Compound; Symmetry; Theory; Density [g/cm3]; Energy relative to competing phases [meV per atom]; Cohesive energy Ec [eV/atom]; Total density of states (TDOS) at EF [per eV per atom]
intermetallic TaV; Cmmm, no. 65; DFT-r2SCAN; 11.92; 157; 6.26; 0.99